First-principles data

When Ag4TeSe (Amm2) is calculated with DFT-r2SCAN, the average Bader charge of Ag is 0.24 e, the average Bader charge of Te is -0.36 e and the average Bader charge of Se is -0.61 e.
When CaPd4Al3 (R-3m) is calculated with DFT-r2SCAN, the average Bader volume of Ca is 13.7 Å³, the average Bader volume of Pd is 24.5 Å³ and the average Bader volume of Al is 7.9 Å³.
When Ba2MoF8 (C2/m) is calculated with r2SCAN+U, the saturation magnetisation μ_0M_s is 0.12 T.
We ran DFT-r2SCAN on PuRuB4 (Pbam) and found that its number of electrons in occupied 2p states per B atom is 2.3 and its band center ε_2p − EF of occupied B states is -4.58 eV.
We ran r2SCAN+rVV10 on CrSbSe3 (Pnma) and found that its effective valence band density of states (300 K) is 8.9e+18 cm^-3, its energy offset ΔE to the next same-spin valence band is 0.04 eV and its energy distance to the opposite-spin VBM is 0.30 eV.
We ran DFT-r2SCAN on FeRhAu (Cmcm) and found that its density of states at the Fermi energy is 0.46 per eV per atom.
We ran DFT-r2SCAN on In6GaSn5 (Immm) and found that its absorption cross section per unit volume of a small sphere in water from 400 to 700 nm is 5.1 μm²/μm³ and its absorption cross section per unit volume of a small sphere in water from 700 to 1350 nm is 1.2 μm²/μm³.
We ran DFT-r2SCAN on AgVSe2 (Pbcm) and found that its V/N is 21.2 Å^3/atom.